Simulation summary

Hf-N scission by HF at an oxidized Hf nitride surface (aqueous, cluster model Hf(OH)₃-NHHf(OH)₃), explicit solvation by 3 further H2O, 1 mol dm⁻³ etchant, mechanism in which the metal first coordinates the new ligand by B3LYP-D4/C-PCM (remark: this method missed its lab check; the metal has fewer neighbors than in many solids, so may react far more easily than its film; the metal may hold too few waters; ωB97M-V's barriers on metals are below measured ones; forms with a further bridge, which can be much lower, were left out) → free energy difference at 25 °C between the two points that fix the ωB97M-V barrier (upper minus lower) 53.6 kJ mol⁻¹
aqueous cleavage of the Si-O bond of Si(OH)F2-OH by F⁻ with NH4⁺, 3 additional explicit water molecules, 1 M preassociated etchant, associative pathway by B3LYP-D4/C-PCM (remark: this method missed its lab check) → free energy difference at 25 °C between the two points that fix the ωB97M-V barrier (upper minus lower) 51.6 kJ mol⁻¹
Si-N bond breaking by aqueous N(CH₃)₄⁺/OH⁻ etchant in the Si nitride model cluster Si(NHSiH₃)(NH₂)₂-NHSiH₃, 3 additional explicit water molecules, 1 M preassociated etchant, associative pathway by B3LYP-D4/C-PCM (remark: this method missed its lab check; ωB97M-V's Si-N barriers are far below those from measured etch rates) → free energy difference at 25 °C between the two points that fix the ωB97M-V barrier (upper minus lower) 74.4 kJ mol⁻¹
the aqueous cleavage of the Si-O bond of SiF-O at a corner of the cage Si4O6, whose other corners bear H (a cluster model of SiO2) by water (helped by H3PO4), 3 further explicit waters, etchant at 1 mol/L, associative path by B3LYP-D4/C-PCM (remark: this method missed its lab check) → free energy difference at 25 °C between the two points that fix the ωB97M-V barrier (upper minus lower) 15.0 kJ mol⁻¹
Si-Si bond-breaking attack of OH⁻(aq) on the Si(SiH₃)(OH)₂-SiH₃ cluster model of silicon, etchant 1 mol dm⁻³, 1 additional explicit solvent water, associative mechanism by B3LYP-D4/C-PCM (remark: this method missed its lab check; with so few waters the barrier may be far off) → free energy difference at 25 °C between the two points that fix the ωB97M-V barrier (upper minus lower) 49.9 kJ mol⁻¹
Si-Si bond-breaking attack of OH⁻(aq) on the SiH(SiH₃)₂-SiH₃ cluster model of silicon, with 6 extra explicit water molecules and 1 M etchant, via an associative route by B3LYP-D4/C-PCM (remark: this method missed its lab check) → free energy difference at 25 °C between the two points that fix the ωB97M-V barrier (upper minus lower) 83.3 kJ mol⁻¹